Calculated properties

Te-site Cl (12-fold site) in rhombohedral Pd20Te7 [#148] (substitution level 1/14) was studied in r²SCAN, where its ΔE_sub equals 1.45 eV.
trigonal Nb2MoSe4Te2 [#156] was studied in optB88-vdW (remark: doubtful: a missing or small moment may come from starting with too little spin, or none), where its maximum spin magnetic moment on a single atom equals 0.003 μB.
Within r²SCAN, the (101) facet of cubic Ti6CSb2 [#225] (9.6 Å thick film) is found to have an electron work function of 4.02 eV.
Al-site In in tetragonal FeGa4Al [#140] (substitution level 1/4) was studied in AM05 (remark: doubtful), where its spin polarization near EF equals -1.13 %, its total spin moment ms of the cell equals 0.116 μB and its maximum spin magnetic moment on a single atom equals 0.040 μB.
Within GGA-PBEsol, the (11-20) facet of rhombohedral ordered In0.5Al0.5Sb [#160] (11.2 Å thick film) is found to have an ionisation energy of 4.73 eV.
A neutral Al-on-Ag antisite (next to 4 Ag and 6 Al) in monoclinic YAg5Al7 [#5] (26-atom supercell, referenced to the pure elements) was studied in HSE (remark: doubtful: it includes the strain energy of another functional's geometry), where its E_f equals 0.36 eV.
A neutral Ca vacancy in CaCoGa4 [P21/m] (24-atom cell, from the pure elements) was studied in PET-OMAD-S (machine-learned potential), where its E_f equals 2.82 eV.
A slab model of the (110) surface of SrSiAs2 (≈10-Å-thick layer with the outermost As substituted by Sb, indices in the ordered crystal's lattice basis) was studied in GGA-PBEsol, where its electron affinity equals 3.51 eV.
Within r²SCAN, N-site Se in orthorhombic AgCNS [#58] (substitution level 1/8) is found to have a ΔE_sub of 1.89 eV.
A neutral Cu-on-Ni antisite (site 3 of 3) in monoclinic Ni3Au2CuSn2 [#6] (32-atom supercell, referenced to the pure elements) was studied in MACE-MPA-0 (machine-learned potential), where its E_f equals 0.07 eV.
Within TASK, the (11-20) facet of rhombohedral CdHg4Se2Te3 [#160] (4.5 Å thick film) is found to have a calculated smallest direct gap of 1.983 eV.
NiCl2 [P63mc] was studied in r2SCAN+rVV10, where its total magnetic moment per atom equals 0.67 μB/atom.
Within r²SCAN, tetragonal TaWNb2Co6Al6 [#107] is found to have a DOS near EF (about ±0.4 eV) of 0.649 states/eV per atom, a spin polarization near EF of -4.75 % and a maximum spin magnetic moment on a single atom of 1.221 μB.
A neutral Au-site vacancy (site 1 of 7) in orthorhombic Au12CuIn3 [#38] (periodic cell with 32 atoms) was studied in GGA-PBEsol, where its DOS near EF (about ±0.4 eV) equals 0.320 states/eV per atom.
As-site Ge (site 1 of 2) in orthorhombic In4NAs3 [#38] (substitution level 1/12) was studied in GGA-PBEsol, where its DOS near EF (about ±0.4 eV) equals 0.233 states/eV per atom.
Within LDA (VWN), a freestanding sheet of rhombohedral Y2CBr2 [#166] (3-layer stack) is found to have an effective mass of electrons of 0.32 m_e.
Within r²SCAN, CaLa3Fe4O12 [Pm] is found to have a cell parameter a of 5.500 Å, a lattice parameter b of 7.786 Å and a unit-cell parameter c of 5.517 Å.
The (001) facet of orthorhombic Ti5MnPt6 [#71] (5.9 Å thick film) was studied in PBEsol+DMFT, where its calculated band gap Eg equals 0.00 eV.
The (001) facet of gamma-manganese dioxide [#12] (10.5 Å thick film) was studied in HISS (remark: not the ground state), where its ionisation energy equals 9.25 eV.
Within DFT-LDA, Al-site Zn (site 4 of 5) in trigonal Ti4CuAl5 [#156] (substitution level 1/20) (remark: doubtful: it includes the strain energy of another functional's geometry) is found to have a ΔE_sub of 0.46 eV.
Ti-site Ga in monoclinic BaAg2TiF8 [#10] (substitution level 1/4) was studied in WC, where its total spin moment ms of the cell equals 1 μB and its maximum spin magnetic moment on a single atom equals 0.111 μB.
A neutral interstitial O atom in trigonal KAgSiF6 [#149] (27-atom supercell, referenced to the pure elements) was studied in DFT-LDA (remark: doubtful: it includes the strain energy of another functional's geometry), where its E_f equals 1.28 eV.
The (100) facet of tetragonal CaCu2As2 [#129] (8.2 Å thick film) was studied in r²SCAN, where its electron work function equals 4.31 eV.
Hf substituting for Ti in ZrTi6Sb6 [P6/mmm] (1 in 12) was studied in HSE, where its ΔE_sub equals 0.44 eV.